Simulation summary

4H-SiC (P63mc), B on Si's site next to Sc on Si's site, 4H polytype, charge -1, Cs symmetry, local vibrational mode: the 3rd highest of 4, in a phonon gap by DFT (r2SCAN) (remark: its lab check passed, but had no case like this) => ¹¹B→¹⁰B isotope shift of the harmonic frequency for the defect's B atom 6.8 cm-1